Computed values

Q: What does r²SCAN give for a (110)-oriented CaAuAgIn surface (space group F-43m) (7.3 Å film)?
A: The mean distance to the nearest neighbour is 2.875 Å, the distance between the film's outermost nuclei is 5.835 Å and the shortest distance between two atoms is 2.818 Å.

Q: What does PET-OMAD-S (machine-learned potential) give for the point defect V_C⁰ (next to 6 Zr) in ordered Hf1.5Zr1.5CN2 (space group P3m1) (36-atom cell, from the pure elements)?
A: The formation energy is 1.51 eV.

Q: What does BEEF-vdW give for CrAl2 (space group Cmcm)?
A: The density of states within about 0.4 eV of the Fermi level is 0.461 states/eV per atom and the largest spin moment on one atom is 1.941 μB.

Task: estimate the GGA-PBEsol result for the (100) surface of Co2PtNi8 (space group C2/m) (12.3 Å film).
Answer: surface energy 3.02 J/m2